First-principles data

Calculations on CsGaO₂ [Ima2] with DFT-r2SCAN yield an energy of formation of -1.97 eV per atom.
With DFT-r2SCAN, we obtain for Sn₃Sb₂Te₃ [Pm3̄m] an energy of formation of -0.10 eV per atom.
Calculations on CsAg₂As [R3̄m] with DFT-PBE yield an energy of formation of -0.12 eV per atom.
With DFT-r2SCAN, we obtain for CaPd₂Si₂ [I4/mmm] an energy of formation of -0.81 eV per atom.
With DFT-r2SCAN, we obtain for PtBe [P4/mmm] an energy of formation of -0.77 eV per atom.
Calculations on BaO [Cmcm] with DFT-r2SCAN yield an energy of formation of -2.71 eV per atom. As measured, BaO (Fm-3m) has a formation enthalpy of -558.2 kJ/mol (298 K).
Calculations on GaAsO₄ [Cmcm] with DFT-HSE06 yield an energy of formation of -1.52 eV per atom. When GaAsO4 (P3121) is measured, the formation enthalpy is -240.6 kcal/mol (298 K).
Calculations on Ta2MoH2 [I-4m2] with DFT-r2SCAN yield an energy of formation of -0.12 eV per atom.